Computed values

We ran r²SCAN on Ca2Pt2Ga [Immm] and found that its bulk modulus is 88 GPa. We ran SOGGA on Cu3SbTe4 [P-43m] and found that its density of states within about 0.2 eV of the Fermi level is 0.409 states/eV per atom. When In2Al3As4P [I-4m2] is calculated with GGA-PBEsol, the hole mass (harmonic mean over directions) is 0.165 m_e. We ran GGA-PBEsol on Fe5Co2Ni [I4/mmm] (-2% biaxial strain in the (001) plane) and found that its net magnetic moment is 2.15 μB/atom.